{"compound": "RbKAuSb", "space_group": "P21/m", "system": "neutral K vacancy, 32-atom cell, from the pure elements", "method": "PBEsol", "remark": "doubtful", "ΔE_f [eV]": 1.51}
{"compound": "tetragonal Bi5Ba8Se", "space_group": "#82", "system": "neutral vacancy on the bismuth sublattice (site 2 of 2), relative to the pure elements, supercell of 28 atoms", "method": "r2SCAN", "ΔE_f [eV]": 1.57}
{"compound": "orthorhombic Ga3BP4", "space_group": "#38", "system": "neutral boron interstitial, relative to the pure elements, supercell of 32 atoms", "method": "r2SCAN+D4", "remark": "doubtful: it includes the strain energy of another functional's geometry", "ΔE_f [eV]": 1.58}
{"compound": "tetragonal Al2GaInN4", "space_group": "#121", "system": "neutral gallium-on-nitrogen antisite defect, relative to the pure elements, supercell of 40 atoms", "method": "PBEsol", "ΔE_f [eV]": 6.69}
{"compound": "tetragonal AlGa4Au3Ca2", "space_group": "#115", "system": "neutral oxygen interstitial, relative to the pure elements, supercell of 30 atoms", "method": "PBEsol", "ΔE_f [eV]": -3.13}
{"compound": "orthorhombic Zn3Cu2", "space_group": "#43", "system": "neutral vacancy on the zinc sublattice (site 1 of 2), 30-atom simulation cell, Zn-rich chemical potentials", "method": "HSE06", "remark": "doubtful: it includes the strain energy of another functional's geometry", "ΔE_f [eV]": 0.47}
{"compound": "tetragonal BiCa8Sb5", "space_group": "#82", "system": "neutral bismuth-on-calcium antisite defect (site 2 of 2), relative to the pure elements, supercell of 28 atoms", "method": "PET-MAD-S 1.6 (machine-learned potential)", "ΔE_f [eV]": 1.95}
{"compound": "trigonal Ge10Si3C3", "space_group": "#156", "system": "neutral vacancy on the germanium sublattice (site 3 of 10), relative to the pure elements, supercell of 48 atoms", "method": "PBEsol", "remark": "doubtful: a label or description may not fit the structure that was computed", "ΔE_f [eV]": -0.28}
{"compound": "trigonal Ni2ScP2", "space_group": "#164", "system": "neutral nickel-on-phosphorus antisite defect, relative to the pure elements, supercell of 30 atoms", "method": "r2SCAN", "ΔE_f [eV]": 3.12}
{"compound": "monoclinic CrLi2Cl4", "space_group": "#15", "system": "neutral chromium interstitial, relative to the pure elements, supercell of 28 atoms", "method": "r2SCAN", "remark": "not the ground state", "ΔE_f [eV]": 2.20}
{"compound": "tetragonal Ga4InCuSe8", "space_group": "#111", "system": "neutral hydrogen interstitial, relative to the pure elements, supercell of 28 atoms", "method": "LDA", "remark": "doubtful: it includes the strain energy of another functional's geometry", "ΔE_f [eV]": 0.82}
{"compound": "ZrRu2Si2", "space_group": "I4/mmm", "system": "neutral Ru vacancy, 25-atom cell, from the pure elements", "method": "r2SCAN", "ΔE_f [eV]": 2.23}
{"compound": "hexagonal AuPdO2", "space_group": "#194", "system": "neutral palladium-on-gold antisite defect, relative to the pure elements, supercell of 32 atoms", "method": "PBEsol", "ΔE_f [eV]": -0.34}
{"compound": "monoclinic Zn5Be5S8Te2", "space_group": "#8", "system": "neutral tellurium interstitial, relative to the pure elements, supercell of 40 atoms", "method": "PET-OMAD-S (machine-learned potential)", "ΔE_f [eV]": 4.15}
{"compound": "rhombohedral Rh3S8", "space_group": "#148", "system": "neutral sulfur interstitial, 33-atom simulation cell, Rh-rich chemical potentials", "method": "LDA", "remark": "doubtful: it includes the strain energy of another functional's geometry", "ΔE_f [eV]": 2.92}
{"compound": "tetragonal Zn4Y3Sr", "space_group": "#123", "system": "neutral hydrogen interstitial, relative to the pure elements, supercell of 32 atoms", "method": "r2SCAN", "ΔE_f [eV]": -0.35}
{"compound": "monoclinic Ru3TiO8", "space_group": "#10", "system": "neutral vacancy on the ruthenium sublattice (site 1 of 2), relative to the pure elements, supercell of 48 atoms", "method": "mBEEF", "remark": "doubtful: it includes the strain energy of another functional's geometry", "ΔE_f [eV]": 3.38}
{"compound": "trigonal AlGa5As6", "space_group": "#157", "system": "neutral gallium-on-arsenic antisite defect (site 2 of 3), relative to the pure elements, supercell of 36 atoms", "method": "r2SCAN", "ΔE_f [eV]": 2.56}
{"compound": "CsRbAg2ZrTe4", "space_group": "P2", "system": "neutral Ag-on-Zr antisite, 36-atom cell, from the pure elements", "method": "LDA", "remark": "doubtful: it includes the strain energy of another functional's geometry", "ΔE_f [eV]": 4.64}
{"compound": "MgTa4Rh5", "space_group": "P4/mmm", "system": "neutral Rh-on-Mg antisite, 40-atom cell, from the pure elements", "method": "TM", "remark": "doubtful: it includes the strain energy of another functional's geometry", "ΔE_f [eV]": 1.48}
{"compound": "rhombohedral LaMg8Ca3", "space_group": "#160", "system": "neutral magnesium-on-lanthanum antisite defect, relative to the pure elements, supercell of 48 atoms", "method": "r2SCAN", "ΔE_f [eV]": 0.69}
{"compound": "trigonal MoTiCN", "space_group": "#164", "system": "neutral vacancy on the titanium sublattice (next to 6 N), relative to the pure elements, supercell of 32 atoms", "method": "LDA", "remark": "doubtful: it includes the strain energy of another functional's geometry", "ΔE_f [eV]": 3.42}
{"compound": "hexagonal Co3Ti7", "space_group": "#186", "system": "neutral vacancy on the titanium sublattice (site 3 of 3), 40-atom simulation cell, Ti-rich chemical potentials", "method": "PBEsol", "ΔE_f [eV]": 2.10}
{"compound": "RbYIn2Cl6", "space_group": "R3", "system": "neutral Y interstitial, 30-atom cell, from the pure elements", "method": "HSE06", "remark": "doubtful: it includes the strain energy of another functional's geometry", "ΔE_f [eV]": 0.06}
{"compound": "MgZn2S2Te", "space_group": "P3m1", "system": "neutral Mg-on-Zn antisite (next to 1 S and 3 Te), 54-atom cell, from the pure elements", "method": "HSE06", "remark": "doubtful: it includes the strain energy of another functional's geometry", "ΔE_f [eV]": -0.60}
{"compound": "monoclinic BiZnBaSb", "space_group": "#12", "system": "neutral carbon interstitial, relative to the pure elements, supercell of 32 atoms", "method": "optB88-vdW", "remark": "doubtful: it includes the strain energy of another functional's geometry", "ΔE_f [eV]": 4.38}
{"compound": "monoclinic Mg3S2Se", "space_group": "#9", "system": "neutral selenium-on-sulfur antisite defect (site 2 of 2), relative to the pure elements, supercell of 72 atoms", "method": "HSE06", "remark": "doubtful: it includes the strain energy of another functional's geometry", "ΔE_f [eV]": 0.28}
{"compound": "cubic NiPdScMg", "space_group": "#216", "system": "neutral vacancy on the palladium sublattice, relative to the pure elements, supercell of 32 atoms", "method": "HSE06", "remark": "doubtful: it includes the strain energy of another functional's geometry", "ΔE_f [eV]": 1.97}
{"compound": "trigonal ZnCd7Se5Te3", "space_group": "#156", "system": "neutral vacancy on the cadmium sublattice (site 5 of 7), relative to the pure elements, supercell of 48 atoms", "method": "HSE06", "remark": "doubtful: it includes the strain energy of another functional's geometry", "ΔE_f [eV]": 3.82}
{"compound": "cubic Laves phase lanthanum dialuminide", "system": "neutral vacancy on the lanthanum sublattice, 24-atom simulation cell, Al-rich chemical potentials", "method": "r2SCAN+SOC", "ΔE_f [eV]": 0.41}
{"compound": "orthorhombic LaBaNO", "space_group": "#26", "system": "neutral vacancy on the barium sublattice, relative to the pure elements, supercell of 32 atoms", "method": "HSE06", "ΔE_f [eV]": 4.97}
{"compound": "orthorhombic Mo2WNbSe8", "space_group": "#44", "system": "neutral vacancy on the selenium sublattice (site 3 of 4), relative to the pure elements, supercell of 24 atoms", "method": "rVV10", "ΔE_f [eV]": 2.99}